DFT (r2SCAN) run on RbAu3Tl4 (space group P4/mmm) finished: spectral width of the indefinite-permittivity range = 0.00 eV, mean interband ε″ (800–2500 nm) = 25
DFT (r2SCAN) run on monoclinic PtRh₆W (space group C2/m) finished: spectral width of the indefinite-permittivity range = 0.00 eV, mean interband ε″ (800–2500 nm) = 98
r2SCAN+rVV10 run on rhombohedral Ni₂Se₃Sn (space group R3̄m) finished: spectral width of the indefinite-permittivity range = 0.00 eV, mean interband ε″ (800–2500 nm) = 29
DFT (r2SCAN) run on monoclinic AlNi₆Zn₅ (space group P2/m) finished: spectral width of the indefinite-permittivity range = 0.00 eV, mean interband ε″ (800–2500 nm) = 20
DFT (r2SCAN) run on AgCu3S3 (space group R-3) finished: spectral width of the indefinite-permittivity range = 0.23 eV, mean interband ε″ (800–2500 nm) = 12
DFT (r2SCAN) run on orthorhombic B₆Os₈Y₃ (space group Fmmm) finished: spectral width of the indefinite-permittivity range = 0.00 eV, mean interband ε″ (800–2500 nm) = 46
DFT (r2SCAN) run on tetragonal Rh₆SbV (space group P4/mmm) finished: spectral width of the indefinite-permittivity range = 0.00 eV, mean interband ε″ (800–2500 nm) = 57
DFT (r2SCAN) run on hexagonal Co₇V (space group P6̄m2) finished: spectral width of the indefinite-permittivity range = 0.00 eV, mean interband ε″ (800–2500 nm) = 50
DFT (r2SCAN) run on monoclinic Cu₂Ga₂Ni₃ (space group C2/m) finished: spectral width of the indefinite-permittivity range = 0.00 eV, mean interband ε″ (800–2500 nm) = 34
DFT (r2SCAN) run on tetragonal GaV₇ (space group I4/mmm) finished: spectral width of the indefinite-permittivity range = 0.00 eV, mean interband ε″ (800–2500 nm) = 54
DFT (r2SCAN) run on Ca2Au7Sn2 (space group C2/m) finished: spectral width of the indefinite-permittivity range = 0.00 eV, mean interband ε″ (800–2500 nm) = 42
DFT (r2SCAN) run on rhombohedral CHfNNb (space group R3m) finished: spectral width of the indefinite-permittivity range = 0.43 eV, mean interband ε″ (800–2500 nm) = 16
DFT (r2SCAN) run on orthorhombic Ba₂SiZn₅ (space group Cmcm) finished: spectral width of the indefinite-permittivity range = 0.00 eV, mean interband ε″ (800–2500 nm) = 38
DFT (r2SCAN) run on orthorhombic LaMg₂Zn (space group Cmcm) finished: spectral width of the indefinite-permittivity range = 0.00 eV, mean interband ε″ (800–2500 nm) = 43
DFT (r2SCAN) run on tetragonal P₂Pt₇Sn (space group I4/mmm) finished: spectral width of the indefinite-permittivity range = 0.00 eV, mean interband ε″ (800–2500 nm) = 43
DFT (r2SCAN) run on Mg2Zn3Ga4 (space group Fmmm) finished: spectral width of the indefinite-permittivity range = 0.00 eV, mean interband ε″ (800–2500 nm) = 93
DFT (r2SCAN) run on monoclinic Ga₆In₂Zn (space group P2/m) finished: spectral width of the indefinite-permittivity range = 0.00 eV, mean interband ε″ (800–2500 nm) = 90
DFT (r2SCAN) run on ScFeAl (space group Imma) finished: spectral width of the indefinite-permittivity range = 0.00 eV, mean interband ε″ (800–2500 nm) = 35
DFT (r2SCAN) run on monoclinic CuInSr (space group C2/m) finished: spectral width of the indefinite-permittivity range = 0.00 eV, mean interband ε″ (800–2500 nm) = 38
DFT (r2SCAN) run on rhombohedral BaNi₂Rh (space group R3̄m) finished: spectral width of the indefinite-permittivity range = 0.00 eV, mean interband ε″ (800–2500 nm) = 40
DFT (r2SCAN) run on tetragonal CaNiRhSi₂ (space group I4̄m2) finished: spectral width of the indefinite-permittivity range = 0.00 eV, mean interband ε″ (800–2500 nm) = 35
DFT (r2SCAN) run on orthorhombic GeNi₈Sn₂ (space group Immm) finished: spectral width of the indefinite-permittivity range = 0.00 eV, mean interband ε″ (800–2500 nm) = 36
DFT (r2SCAN) run on tetragonal NdPdSb₂ (space group P4/nmm) finished: spectral width of the indefinite-permittivity range = 0.00 eV, mean interband ε″ (800–2500 nm) = 37
DFT (r2SCAN) run on orthorhombic Pd₂PtTe₂ (space group Ibam) finished: spectral width of the indefinite-permittivity range = 0.00 eV, mean interband ε″ (800–2500 nm) = 36
DFT (r2SCAN) run on orthorhombic Ir₅SrZn₇ (space group Imm2) finished: spectral width of the indefinite-permittivity range = 0.00 eV, mean interband ε″ (800–2500 nm) = 49
DFT (r2SCAN) run on trigonal As₂CNV₄ (space group P3̄m1) finished: spectral width of the indefinite-permittivity range = 0.00 eV, mean interband ε″ (800–2500 nm) = 47
r2SCAN+rVV10 run on tetragonal Bi₄PdPt₃Sr₂ (space group P4̄m2) finished: spectral width of the indefinite-permittivity range = 0.00 eV, mean interband ε″ (800–2500 nm) = 32
DFT (r2SCAN) run on ScCoNi (space group Imma) finished: spectral width of the indefinite-permittivity range = 0.00 eV, mean interband ε″ (800–2500 nm) = 49
DFT (r2SCAN) run on tetragonal GaIr₂Mg₂ (space group P4/mbm) finished: spectral width of the indefinite-permittivity range = 0.48 eV, mean interband ε″ (800–2500 nm) = 5.4
DFT (r2SCAN) run on tetragonal Ag₂Cs₃F₉Zn (space group P4/mmm) finished: spectral width of the indefinite-permittivity range = 0.08 eV, mean interband ε″ (800–2500 nm) = 5.1
DFT (r2SCAN) run on orthorhombic Au₂In₈Rh₃ (space group Cmmm) finished: spectral width of the indefinite-permittivity range = 0.00 eV, mean interband ε″ (800–2500 nm) = 40
DFT (r2SCAN) run on orthorhombic In₂Y₃Zn₉ (space group Immm) finished: spectral width of the indefinite-permittivity range = 0.00 eV, mean interband ε″ (800–2500 nm) = 45